Ba2BeN2 [I4/mmm], +1.5% uniaxial strain along [100], other dimensions held
functional: DFT-r2SCAN
computed minimum direct band gap: 1.155 eV

Si4CGe3 [P-4m2, #115]
functional: HSE12
remark: doubtful
computed minimum direct band gap: 0.222 eV

HfIr2Zn [Fm-3m, #225]
functional: DFT-HSE06
formation enthalpy: -0.89 eV/atom

GaAlBAs3 [P3m1], +1.5% biaxial strain in the (0001) plane
functional: DFT-r2SCAN
strain energy: 4.964 meV/atom
mean in-plane stress σ∥ (positive = tensile): 2.615 GPa